isolated slab with 5 metal-atom layers built from bulk P21/c HfO$_{2}$ in the (111) orientation, bare 2×1 slab by r2SCAN+rVV10 (remark: not checked against measurements) => average bond distance in metal layer 1 counting inward from the surface (mean of top and bottom) 2.100 angstrom, average bond distance in metal layer 2 counting inward from the surface (mean of top and bottom) 2.122 angstrom, average bond distance in metal layer 3 counting inward from the surface (mean of top and bottom) 2.123 angstrom
a free-standing (-101) film of 8 cation layers cut from monoclinic (P21/c) ZrO2, bare by r2SCAN+rVV10 (remark: not checked against measurements) => average bond distance in metal layer 1 counting inward from the surface (mean of top and bottom) 2.044 angstrom, average bond distance in metal layer 2 counting inward from the surface (mean of top and bottom) 2.140 angstrom, average bond distance in metal layer 3 counting inward from the surface (mean of top and bottom) 2.162 angstrom, average bond distance in metal layer 4 counting inward from the surface (mean of top and bottom) 2.141 angstrom